ωB97M-V/C-PCM//B3LYP-D4 gives the aqueous reaction with reactants Si(OH)₃(CH₃) and S(O)₂(OH)(OOH) and products Si(OH)₃(OCH₃) and H₂SO₄ (undissociated molecules at 1 mol/L in pure water, no explicit solvent) (remark: checked against only a few measurements) a Gibbs free energy change for the reaction at 25 °C of -350.0 kJ mol⁻¹.
r2SCAN+rVV10 gives the reaction Al-O + NH3 → Al-NH2 + H-O of one molecule with one Al-O bond in amorphous Zr2Al2O7 (at one 1.78 Å bond picked as typical, with the attacked Al bonded to 5 O, and the leaving O to 2 Al and 1 Zr at angles of 95° and 136° to the bond, in the product) (remark: a learned potential made the glass; other bonds change too; the attacked bond doesn't fully break) a net atomic charge on the attacked Al (Bader) of 2.46 e, an atoms-in-molecules (AIM) net charge of the leaving oxygen of -1.54 e, a q_Bader(N of the molecule) of -1.64 e and an atoms-in-molecules (AIM) net charge of the transferred hydrogen of 0.64 e.
r2SCAN on HSE06 geometries predicts that N at the O position in argutite (germanium dioxide) (charge 0, spin 1/2, about C2v symmetry, nucleus: O with 3 Ge at 1.87 to 1.91 Å, 2.69 Å from the atom with the most spin, mean of 4 alike) has a ¹⁷O NQCC of 7.62 MHz and an integrated spin magnetization in the atom's Voronoi volume of 0.012 electrons.
LAK on r2SCAN geometries predicts that an O atom (bonded to 1 In, 1 Ga and 1 Zn; 2.76 Å from the defect) at an O vacancy holding two H (charge 0; as two H on metals; the missing O was bonded to 1 Ga and 2 Zn; nearest metals Zn at 1.7 Å, Ga at 2.2 Å, Zn at 2.6 Å, Zn at 3.3 Å and Ga at 3.7 Å) in amorphous InGaZnO4 of low density (5.53 g/cm³) (remark: such values missed their lab check; a learned potential made the glass; includes a lasting rearrangement of the glass) has a ¹⁷O quadrupole coupling constant (C_Q) of 4.98 MHz.